K-Tl-In compound K₂TlIn (F4̄3m), -2.4% axial strain in the [110] direction; DFT-PBE; volume 34.2 Å³ per atom
InGaSSe (P3m1), +2.4% biaxial strain in the (0001) plane; PBE+D3(BJ); volume 26.2 Å³ per atom